Formula & Symmetry & System & Theory & Remark & Mean ε_trans [%] \\
\hline
In2AlN3 & No. 164 & uniaxial strain ε = +1.2% along [0001] & GGA-PBEsol & - & -0.221 \\
B11 ZrAg & No. 129 & uniaxial strain ε = +2.4% along [110] & GGA-PBEsol & - & -0.674 \\
wurtzite ZnS & P63mc & -0.5% uniaxial strain along [0001] & GGA-PBEsol & - & 0.120 \\
wurtzite gallium nitride & - & uniaxial strain ε = -1% along [0001] & GGA-PBEsol & doubtful & 0.203 \\
B2AsSb & No. 160 & uniaxial strain ε = -0.75% along [0001] & GGA-PBEsol & - & 0.097 \\
otavite (cadmium carbonate) & No. 167 & uniaxial strain ε = +1.5% along [0001] & GGA-PBEsol & - & -0.411 \\
wurtzite ZnTe & P63mc & +1.6% uniaxial strain along [0001] & GGA-PBEsol & - & -0.345 \\
ScGaAl2N4 & No. 99 & uniaxial strain ε = -1% along [001] & GGA-PBEsol & - & 0.301 \\